DFT (PBE) predicts that PdNiSi2 in Pm has a volume of 14 Å³/atom.